Simulation summary

Calculations on the (010) surface of Ba3IrO6 (C2/m) (12.0 Å film) with PBEsol (remark: not the ground state) yield a surface energy γ of 0.7 J/m^2. Calculations on ZnZr (Pm3̄m) with PBEsol yield a mean density of states in a window of roughly ±0.4 eV centred on EF of 0.502 states/eV per atom. Calculations on Co₃BSn (Pm3̄m) with PBEsol+DMFT yield a maximum dynamically screened moment of a d shell in the paramagnetic state of 0.218 μB, a maximum instantaneous local moment of a d shell of 1.399 μB and a quasiparticle mass enhancement 1/Z of 1.578. With rVV10, we obtain for Sb_Te (site 5 of 5) in Hf₃STe₅ (P3m1) (1 in 20) a mean density of states in a window of roughly ±0.4 eV centred on EF of 0.264 states/eV per atom. With HSEsol, we obtain for neutral Va_Mg in MgTiZn₂ (P4/mmm) (32-atom cell) a mean density of states in a window of roughly ±0.4 eV centred on EF of 0.402 states/eV per atom. Calculations on Sc4TiMnNi6 (P-3m1) with SCAN+rVV10 yield a calculated energy band gap of 0.0 eV. Calculations on SrPd₂Ga₃ (P6/mmm) with r2SCAN yield a mean density of states in a window of roughly ±0.4 eV centred on EF of 0.452 states/eV per atom. Calculations on a (100) thin film of V₂MoAu (about 9 Å thick (on the ordered crystal's own axes), with Ag for the outermost Au) with PBEsol yield a net magnetization of 0.2 μB per atom. Calculations on a (101̄1)-oriented surface of Nb₇Ir₆ (R3̄m) (8.9 Å film) with r2SCAN yield a surface energy γ of 2.8 J/m^2. Calculations on a two-dimensional structure of Hf₄ZrS₄Se₆ (Cm) (2 layers) with HSE06+D3(BJ) yield a calculated energy band gap of 1.4 eV. Calculations on Pb_In in Au₂CuIn (I4̄m2) (1 in 9) with r2SCAN yield a mean density of states in a window of roughly ±0.4 eV centred on EF of 0.278 states/eV per atom. Calculations on RhCu₄Zn₅ (P4/mmm) with MACE-MPA-0 (machine-learned potential) (remark: without LO-TO splitting) yield an ω_max(Γ) of 189 1/cm. Calculations on In_Ga (11-fold site) in YZnGa₅ (P4/mmm) (1 in 20) with optPBE-vdW (remark: doubtful: it includes the strain energy of another functional's geometry) yield a substitutional energy of 0.2 eV. With r2SCAN, we obtain for a (110)-oriented surface of V₄CrMn₃ (P4/mmm) (6.0 Å film) (remark: doubtful) a nearest-neighbor distance averaged over all atoms of 2.479 angstrom, a z_max − z_min of the slab's atomic positions of 4.489 angstrom and a min. internuclear distance of 2.470 angstrom. With r2SCAN, we obtain for Al_Sn (site 2 of 2) in HgZnSn₂Sb₄ (I4̄) (1 in 8) a calculated highest occupied to lowest unoccupied eigenvalue gap of 0.000 eV. With r2SCAN, we obtain for K₂IrBr₆ (C2/m) a mean density of states in a window of roughly ±0.4 eV centred on EF of 0.537 states/eV per atom, a degree of spin polarisation around EF of -47.97 % and a max. atomic spin moment ms of 0.560 μB. With PBEsol, we obtain for Ca₄Ag₂InGa (R3̄m) a formation energy of -0.4 eV atom⁻¹. Calculations on Cu_Pt in Pt₂Sn₃ (P6₃/mmc) (25% Cu) with HSE06 yield a mean density of states in a window of roughly ±0.4 eV centred on EF of 0.274 states/eV per atom. Experiment gives bulk LaIrGe (tI12 (LaPtSi), I41md) a band gap of 0 eV (a metal, no gap). Calculations on the (11-20) surface of LaIrGe (P63/mmc) (4.3 Å film) with HISS yield a calculated energy band gap of 0.0 eV. With MS-B86bl, we obtain for Hf6PtP2 (P-62m) a mean density of states in a window of roughly ±0.2 eV centred on EF of 0.617 states/eV per atom. With LDA, we obtain for the (010) surface of PbSnSTe (Cm) (10.7 Å film) a calculated energy band gap of 0.6 eV. Calculations on the (0001) surface of Au2Sb (P63/mmc) (8.6 Å film) with r2SCAN yield a nearest-neighbor distance averaged over all atoms of 2.741 angstrom, a z_max − z_min of the slab's atomic positions of 7.322 angstrom and a min. internuclear distance of 2.739 angstrom. Calculations on a (010)-oriented surface of RuCoNi (Pmm2) (5.3 Å film) with PBEsol yield a mean density of states in a window of roughly ±0.2 eV centred on EF of 1.614 states/eV per atom, a degree of spin polarisation around EF of -31.48 % and a max. atomic spin moment ms of 1.535 μB. Calculations on Ti substituting for Ga (site 1 of 2) in MnGa2S3Te (P1) (1 in 10) with SOGGA (remark: doubtful: it includes the strain energy of another functional's geometry) yield a substitutional energy of -0.4 eV.